Computed values

## rhombohedral SnPbS2 [R-3m]
GGA-PBEsol results
a: 4.103 angstrom
unit-cell parameter c: 20.20 angstrom